DFT results

According to SG4, SrThI6 [R-3] has a formation energy of -1.46 eV/atom. Experimentally, GaF3 (R-3c) has a formation enthalpy of -1163 kJ/mol, or -3.0134 eV/atom (hexagonal). At the SCAN level, rhombohedral gallium trifluoride (remark: doubtful: it includes the strain energy of another functional's geometry) shows a formation energy of -2.84 eV/atom. At the vdW-DF-C09 level, NiPt2Zn [P4/mmm] shows a formation energy of -0.32 eV/atom. According to GGA-PBEsol, CrO4Pb2 [I4/mmm] has a formation energy of -1.43 eV/atom. According to SCAN, CrRbSTe [Cm] (remark: doubtful: it includes the strain energy of another functional's geometry) has a formation energy of -0.97 eV/atom. At the HSE level, Tl2SrSnTe4 [I-42m] shows a formation energy of -0.70 eV/atom. According to N12, IrNiCuAl [F-43m] has a formation energy of -0.42 eV/atom. At the WC level, ZrTi2Si6 [C222] shows a formation energy of -0.59 eV/atom. At the LDA level, CdMgSe3Zn [P6_3mc] shows a formation energy of -0.79 eV/atom. According to OFR2, In5Ni [P4/mmm] has a formation energy of 0.00 eV/atom. At the GGA-PBEsol level, CuNiW2 [P4/mmm] shows a formation energy of 0.22 eV/atom. According to GGA-PBEsol, rhodium vanadate [I4_1md] has a formation energy of -1.71 eV/atom. At the GGA-PBEsol level, Ca2RuGa3 [R-3m] shows a formation energy of -0.44 eV/atom. According to AM05, HgMgO2 [R-3m] has a formation energy of -1.50 eV/atom. According to GGA-PBEsol, RhW3 [Pm-3m] has a formation energy of 0.12 eV/atom. At the WC level, gallium monoxide [P6_3mc] shows a formation energy of -1.10 eV/atom. According to LDA, Al2PdV [P4/mmm] has a formation energy of -0.49 eV/atom. At the PET-OMAD-S+D3(BJ) (machine-learned potential) level, bismuth selenochloride [P6_3mc] shows a formation energy of -0.70 eV/atom. At the GGA-PBEsol level, Fe2NiRu5 [I4/mmm] shows a formation energy of 0.14 eV/atom. At the vdW-DF-cx level, CrO3Sb [R3c] shows a formation energy of -1.67 eV/atom. At the LDA level, Ba4CaTe5 [R-3m] (remark: doubtful: it includes the strain energy of another functional's geometry) shows a formation energy of -1.82 eV/atom. According to PET-OMAD-S (machine-learned potential), As2B5N3 [Amm2] has a formation energy of -0.35 eV/atom. According to GGA-PBEsol, AlGaTi [P-6m2] has a formation energy of -0.35 eV/atom. At the MS0 level, BaPtSiZn2 [I4mm] shows a formation energy of -0.42 eV/atom. At the r²SCAN level, AlO4W [P2_1/c] shows a formation energy of -2.56 eV/atom. According to PET-MAD-S 1.6 (machine-learned potential), In2Pd [R-3m] has a formation energy of -0.29 eV/atom. According to mBEEF, Mo2Te6Ti [R-3] (remark: doubtful: it includes the strain energy of another functional's geometry) has a formation energy of -0.31 eV/atom. At the HSE level, AgCuRuTa [Pmmm] shows a formation energy of 0.11 eV/atom. According to HSE, RbGaGe [P63/mmc] has a formation energy of -0.19 eV/atom. At the GGA-PBEsol level, Rh3Sc2Ti [P4/mmm] shows a formation energy of -0.91 eV/atom. At the GGA-PBEsol level, AlLa4Mg [P4/mmm] shows a formation energy of -0.12 eV/atom. At the r²SCAN level, AuAsS [Pnma] shows a formation energy of 0.01 eV/atom.